{"compound": "Cu3TaTe4", "space_group": "P-43m", "system": "interstitial H", "method": "r2SCAN+rVV10 with HSE06 band edges", "PL band width W(300 K) for hole capture by the -1 state [eV]": 0.20}
{"compound": "BaMo₂(P₂O₇)₂", "space_group": "C2/c", "method": "r2SCAN+U", "heat of formation [eV/atom]": -2.58}
{"compound": "beta-BaCu₄S₃", "system": "(150) slab, terminated by half a plane of Cu, with BaS₃ beneath, from the bulk band edges", "method": "DFT (r2SCAN)", "E_vac − E_VBM [eV]": 3.75}
{"compound": "cubic ZnTe", "system": "zinc on the tellurium site (Zn_{Te})", "method": "hybrid DFT (HSE06)", "(2-/-) level relative to the valence band maximum [eV]": 2.03, "(2-/-) level's depth below the conduction band minimum [eV]": 0.29}
{"compound": "Nd₃CuSnS₇", "space_group": "P6₃", "system": "(101̄0) slab, terminated by half a plane of Cu, with S beneath, from the bulk band edges", "method": "hybrid DFT (HSE06)", "remark": "4f levels left out", "E_vac − E_VBM [eV]": 6.20}
{"compound": "SrBi₂O₆", "space_group": "P3̄1m", "system": "chlorine dopant on an oxygen site (Cl_{O})", "method": "hybrid DFT (HSE06)", "remark": "further charges may be stable", "(-/+) level relative to the valence band maximum [eV]": 2.75, "(-/+) level's depth below the conduction band minimum [eV]": 0.02}
{"compound": "TiSnO₃", "space_group": "P2₁/m", "system": "vacancy on the titanium sublattice (V_{Ti}), in the growth that favours it most", "method": "r2SCAN+rVV10 with HSE06 band edges", "remark": "further charges may be stable", "formation energy at the VBM for charge state +1 [eV]": 2.71, "formation energy at the VBM for charge state 0 [eV]": 3.10, "formation energy at the VBM for charge state -1 [eV]": 3.95, "formation energy at the VBM for charge state -2 [eV]": 4.51, "formation energy at the VBM for charge state -4 [eV]": 8.85}
{"compound": "MgSn₅Te₆", "space_group": "C2/m", "system": "vacancy on the tin sublattice (V_{Sn}), site 4h at 0 0.17 0.5", "method": "hybrid DFT (HSE06)", "acceptor ionization energy (-/0) [eV]": 0.00, "(-/0) level's depth below the conduction band minimum [eV]": 0.38, "(2-/-) level relative to the valence band maximum [eV]": 0.00, "(2-/-) level's depth below the conduction band minimum [eV]": 0.38}
{"compound": "CsCl-type RhIn", "space_group": "Pm3̄m", "system": "neutral vacancy on the indium sublattice (V_{In}), In-rich", "method": "DFT (r2SCAN)", "E_f (unrelaxed) [eV]": 1.85, "change in net magnetisation [μ_B]": 0.0}
{"compound": "Ni₂Ta₉S₆", "space_group": "P6̄2m", "system": "(101̄0) slab, TaS₂-terminated, with Ta beneath and, on the other side, Ta-terminated, with TaS beneath", "method": "DFT (r2SCAN)", "γ_avg [J m-2]": 1.27, "azimuthally averaged mean surface stress (tensile > 0) [N/m]": -0.6}
{"compound": "PrRh3B", "space_group": "Pm-3m", "system": "(111) surface, ending in B over PrRh3", "method": "DFT (r2SCAN)", "work function Φ [eV]": 4.40}
{"compound": "LaAuOSe", "space_group": "Cmme", "system": "(001) slab, terminated by half a plane of Au, with Se beneath, from the bulk band edges", "method": "DFT (r2SCAN)", "E_vac − E_VBM [eV]": 5.63}
{"compound": "Y₂O₂(O₂)", "space_group": "C2/m", "system": "(010) slab, YO₂-terminated, with YO₂ beneath, from the bulk band edges", "method": "DFT (r2SCAN)", "E_vac − E_VBM [eV]": 4.80}
{"compound": "AuPS₄", "space_group": "P1̄", "system": "bromine dopant on a sulfur site (Br_{S}), site 2i at 0.33 0.97 0.83", "method": "r2SCAN+rVV10 with HSE06 band edges", "unpaired-spin count for q = +1": 0.00, "unpaired-spin count for q = 0": 1, "unpaired-spin count for q = -1": 0.00}
{"compound": "TbPO4", "space_group": "I41/amd", "system": "Mn on Tb's site", "method": "r2SCAN with HSE06 band edges", "remark": "4f levels left out", "(0/+) level relative to the valence band maximum [eV]": 0.73, "donor ionization energy (0/+) [eV]": 7.14, "acceptor ionization energy (-/0) [eV]": 1.68, "(-/0) level's depth below the conduction band minimum [eV]": 6.20, "(4-/-) level relative to the valence band maximum [eV]": 7.56, "(4-/-) level's depth below the conduction band minimum [eV]": 0.32}
{"compound": "GaAl3P4", "space_group": "P-43m", "system": "V on Ga's site", "method": "hybrid DFT (HSE06)", "PL band width W(300 K) for hole capture by the -1 state [eV]": 0.26}
{"compound": "CsLiCN₂", "space_group": "P2/c", "system": "potassium dopant on a cesium site (K_{Cs})", "method": "r2SCAN with HSE06 band edges", "unpaired-spin count for q = 0": 0.00, "unpaired-spin count for q = -1": 1}
{"compound": "W₂O₃(PO₄)₂", "space_group": "Pnma", "system": "tantalum dopant on a tungsten site (Ta_{W}), site 4c at 0.2 0.25 0.6", "method": "hybrid DFT (HSE06)", "(+/2+) level relative to the valence band maximum [eV]": 1.08, "(+/2+) level's depth below the conduction band minimum [eV]": 2.88, "(0/+) level relative to the valence band maximum [eV]": 1.37, "donor ionization energy (0/+) [eV]": 2.58, "acceptor ionization energy (-/0) [eV]": 1.73, "(-/0) level's depth below the conduction band minimum [eV]": 2.23}
{"compound": "RbNdMo₂O₈", "space_group": "Pbcn", "system": "zirconium dopant on a neodymium site (Zr_{Nd}), in the growth that favours it most", "method": "r2SCAN with HSE06 band edges", "remark": "further charges may be stable", "E_form (EF at midgap) [eV]": -0.24}
{"compound": "corundum (Al₂O₃)", "system": "titanium-fluorine pair (Ti_{Al}–F_{O})", "method": "hybrid DFT (HSE06)", "total magnetization for charge state q = +2 [μ_B]": 0, "total magnetization for charge state q = +1 [μ_B]": 1, "total magnetization for charge state q = 0 [μ_B]": 2, "total magnetization for charge state q = -2 [μ_B]": 2}
{"compound": "PtP₂O₆", "space_group": "Pmna", "system": "(001) slab, terminated by half a plane of O, with 2 O and PtP₂ beneath, from the bulk band edges", "method": "DFT (r2SCAN)", "E_vac − E_VBM [eV]": 7.83}
{"compound": "zinc blende GaAs", "space_group": "F4̄3m", "system": "silicon-nitrogen pair (Si_{Ga}–N_{As})", "method": "hybrid DFT (HSE06)", "binding energy of the complex (N_{As} (q = 0) + Si_{Ga} (q = +1) -> (N_{As}–Si_{Ga}) (q = +1), positive means attraction) [eV]": -0.10, "binding energy of the complex (N_{As} (q = 0) + Si_{Ga} (q = +1) + 2 e⁻ -> (N_{As}–Si_{Ga}) (q = -1), positive means attraction) [eV]": 0.24}
{"compound": "C₁₅H₁₅NO₈", "space_group": "P1̄", "system": "fluorine dopant on an oxygen site (F_{O}), site 2i at 0.05 0.11 0.1", "method": "r2SCAN+rVV10 with HSE06 band edges", "unpaired-spin count for q = +1": 0.00, "unpaired-spin count for q = 0": 1}
{"compound": "RbMgCl3", "space_group": "P63/mmc", "system": "(10-11) surface, ending in Rb (out of RbCl) over RbCl3, RbCl and Mg and, on the other side, ending in Cl (out of RbCl) over Mg, 2 Cl, Mg, RbCl3, Mg, 2 Cl, Mg, RbCl and RbCl3", "method": "r2SCAN+rVV10", "γ_avg [J m-2]": 0.38, "position of filled surface states above the valence band edge [eV]": 0.56, "lowest empty surface level below the bottom of the conduction band [eV]": 0.39, "azimuthally averaged mean surface stress (tensile > 0) [N/m]": 0.1}